r2SCAN with HSE06 band edges gives a strontium vacancy (VSr) in α-SrCN2 [Pnma] (remark: further charges may be stable) an unpaired-spin count for q = 0 of 0.00, an unpaired-spin count for q = -1 of 1 and an unpaired-spin count for q = -2 of 0.00. r2SCAN meta-GGA gives O vacancy in HfZrO4 [Pc] (an ordered alloy) a (+2/+1) thermodynamic transition level above the valence band edge of 2.94 eV, a (+1/0) thermodynamic transition level above the valence band edge of 3.09 eV, a (0/-1) thermodynamic transition level above the valence band edge of 4.26 eV and a (-1/-2) thermodynamic transition level above the valence band edge of 4.48 eV. r2SCAN+rVV10 with HSE06 band edges gives Ga vacancy in CdGaSbSe [R3m] (remark: further charges may be stable) an unpaired-spin count for q = +1 of 0.00, an unpaired-spin count for q = -1 of 0.00 and an unpaired-spin count for q = -2 of 1. r2SCAN meta-GGA predicts that a (101)-oriented CsV2OS2 surface [P4/mmm] (terminated by half a layer of VO, with S beneath) has a surface relaxation Δz of the outer V atoms (relative to the slab center, outward positive) of -0.20 Å and a surface relaxation Δz of the outer O atoms (relative to the slab center, outward positive) of 0.02 Å. PBE0 predicts that Si on Y's site next to interstitial H in cubic Y2O3 [Ia-3] has a (+2/0) thermodynamic transition level above the valence band edge of 3.95 eV. r2SCAN meta-GGA predicts that a (100)-oriented Ru2P surface [Pnma] (Ru-terminated, with Ru beneath and, on the other side, Ru-terminated, with 2 P beneath) has an avg. surface energy γ_s of 2.20 J m-2 and a mean direction-averaged surface stress (tensile positive) of 3.5 N/m. r2SCAN meta-GGA predicts that a (110)-oriented rock salt YS surface [Fm-3m] (YS-terminated, with YS beneath) has an isotropic part of the surface stress tensor (positive for tension) of 1.2 N/m. r2SCAN meta-GGA gives the (21-34) surface of La3ScO6 [R-3] (ending in LaO over LaO and O) a computed band gap energy at the crystal face of 3.04 eV. r2SCAN+rVV10 with HSE06 band edges gives Sb on Sn's site in Ba3SnTeS4 [Cmcm] (remark: further charges may be stable) a zero-phonon energy for hole capture at a centre of charge -1 of 1.52 eV, a Franck-Condon shift d_FC for capture of a hole by a center of charge -1 of 0.75 eV, a mean energy of the phonons coupled to hole capture by a centre of charge -1 of 24 meV, a lower bound on the HR factor for hole capture at charge -1 of 31.6, a classical hole capture barrier from the configuration coordinate diagram (initial charge -1) of 0.20 eV and a vertical emission energy for radiative hole capture by the -1 state of 0.77 eV. HSE06 hybrid DFT predicts that lithium at the magnesium position (LiMg) in ilmenite-type MgGeO3 (remark: further charges may be stable) has a (+1/0) thermodynamic transition level above the valence band edge of 0.52 eV, a (+1/0) thermodynamic transition level below the conduction band edge of 5.42 eV, a (0/-1) thermodynamic transition level above the valence band edge of 0.89 eV and a (0/-1) thermodynamic transition level below the conduction band edge of 5.05 eV. HSE06 hybrid DFT gives a (20-1)-oriented C8H14N2O9Sr surface [C2/c] (terminated by 2 H (out of H2O), with HO2 beneath, from the bulk band edges) an electron affinity χ of 1.19 eV. r2SCAN with HSE06 band edges gives an oxygen vacancy (VO) in AlTaO4 [C2/m] (site 4i at 0.14 0 0.03, in the growth that favours it most) (remark: further charges may be stable) a formation energy with the Fermi level at midgap of 0.43 eV.